Calculated properties

At the r2SCAN+U level, CoBa₂F₆ (P1̄) (remark: without LO-TO splitting) shows a highest optical phonon frequency at Γ of 479 cm⁻¹.
According to HSE06 with spin–orbit coupling, electrons in Lu2WO6 (P2/c) (remark: The electrons are so heavy that they may hop rather than move in bands, which the calculation assumes) has a thermopower S with 1e+18 carriers/cm³ at 300 K of -701 μV K⁻¹, a thermopower S with 1e+19 carriers/cm³ at 300 K of -503 μV K⁻¹, a thermopower S with 1e+20 carriers/cm³ at 300 K of -306 μV K⁻¹ and a thermopower S with 1e+21 carriers/cm³ at 300 K of -125 μV K⁻¹.
According to r2SCAN+U, MoHfO₄ (I4₁/amd) has a net magnetization of 0.33 μB per atom.
At the r2SCAN+rVV10 level, Tl2PdCl4 (P4/mmm) shows a Tl RMS displacement per axis at 298 K of 0.173 Å, a Pd RMS displacement per axis at 298 K of 0.139 Å and a Cl RMS displacement per axis at 298 K of 0.162 Å.
At the r2SCAN with spin–orbit coupling level, p-type carriers in Ni₃Zr₃Sb₄ (I4̄3d) (remark: The undoped crystal's own electrons and holes change the coefficient by 10 μV/K or more up to 10¹⁹ per cm³ at 600 K and up to 10²⁰ at 900 K, and the second set's often at heavier doping and lower temperature too. Those values, of which some even have their sign reversed, hang on the gap, and on giving electrons and holes the same relaxation time. HSE06 gives these bands a gap of 0.55 eV) shows a thermopower S with 1e+18 carriers/cm³ at 900 K of -156 μV K⁻¹, a thermopower S with 1e+19 carriers/cm³ at 900 K of -81 μV K⁻¹, a thermopower S with 1e+20 carriers/cm³ at 900 K of 307 μV K⁻¹ and a thermopower S with 1e+21 carriers/cm³ at 900 K of 189 μV K⁻¹.
According to r2SCAN with spin–orbit coupling, holes in Sn2B2O5 (P1) (remark: The holes are so heavy that they may hop rather than move in bands, which the calculation assumes) has a thermopower S with 1e+18 carriers/cm³ at 900 K of 764 μV K⁻¹, a thermopower S with 1e+19 carriers/cm³ at 900 K of 566 μV K⁻¹, a thermopower S with 1e+20 carriers/cm³ at 900 K of 367 μV K⁻¹ and a thermopower S with 1e+21 carriers/cm³ at 900 K of 161 μV K⁻¹.
At the DFT (r2SCAN) level, Sc₄SeS₂ (R3̄m) shows a Sc RMS displacement per axis at 0 K of 0.048 Å, a Se RMS displacement per axis at 0 K of 0.039 Å and a S RMS displacement per axis at 0 K of 0.048 Å.
According to HSE06 with spin–orbit coupling, negative charge carriers (e⁻) in TaCu₃Se₃S (R3m) has a thermopower S with 1e+18 carriers/cm³ at 900 K of -742 μV K⁻¹, a thermopower S with 1e+19 carriers/cm³ at 900 K of -544 μV K⁻¹, a thermopower S with 1e+20 carriers/cm³ at 900 K of -345 μV K⁻¹ and a thermopower S with 1e+21 carriers/cm³ at 900 K of -149 μV K⁻¹.
According to r2SCAN+U and HSE06, V₂PdNiO₈ (P3̄m1) has a static dielectric constant of 11.0.
According to HSE06 with spin–orbit coupling, p-type carriers in Ga₂CaAs₂ (P6₃/mmc) has a thermopower S with 1e+18 carriers/cm³ at 900 K of 137 μV K⁻¹, a thermopower S with 1e+19 carriers/cm³ at 900 K of 231 μV K⁻¹ and a thermopower S with 1e+20 carriers/cm³ at 900 K of 95 μV K⁻¹.
According to DFT (r2SCAN), lithium orthotantalate (P2/c) has a root-mean-square displacement of lithium atoms along a at 298 K of 0.124 Å, an rms displacement u_rms of Li along [010] at T = 298 K of 0.125 Å, a root-mean-square displacement of lithium along the c axis at 298 K of 0.123 Å, a root-mean-square displacement of tantalum atoms along a at 298 K of 0.071 Å, an rms displacement u_rms of Ta along [010] at T = 298 K of 0.063 Å and a root-mean-square displacement of tantalum along the c axis at 298 K of 0.058 Å.
According to DFT (r2SCAN), monoclinic double perovskite MoCaSr₂O₆ has an ω_max of 786 cm⁻¹, a phonon band center of 313 cm⁻¹, a Debye temperature Θ_D based on the mean phonon frequency ⟨ω⟩ of 601 K, a maximum phonon gap width Δω_max of 66 cm⁻¹, a phonon zero-point energy E_ZP of 58.2 meV/atom and a c_v at 298 K of 0.493 J/g·K.
According to r2SCAN with spin–orbit coupling, electrons in CaB12H12 (C2/c) has a thermopower S with 1e+18 carriers/cm³ at 600 K of -540 μV K⁻¹, a thermopower S with 1e+19 carriers/cm³ at 600 K of -343 μV K⁻¹, a thermopower S with 1e+20 carriers/cm³ at 600 K of -161 μV K⁻¹ and a thermopower S with 1e+21 carriers/cm³ at 600 K of -53 μV K⁻¹.
According to PBEsol+U, rhombohedral La2NiMnO6 (R-3) has a largest ω_LO among the polar modes of 672 cm⁻¹.
According to DFT (r2SCAN), Rh3Te2 (Cmcm) has a percentage lattice strain Δa/a at 1% volume dilatation of 0.43, a relative change in lattice constant b (%) for a volume expansion of 1% of 0.40 and an axial strain ε_c (%) at a volume strain of 1% of 0.16.
At the DFT (r2SCAN) level, IrSnCuS₄ (Imma) (at 300 K) shows a lattice thermal conductivity κ_L of an individual 100 nm crystallite along the a axis of 3.5 W/m-K, an intragranular κ_lat along the b axis (grain size 100 nm) of 4.5 W/m-K and an intragrain lattice thermal conductivity along c for a grain size of 100 nm of 3.5 W/m-K.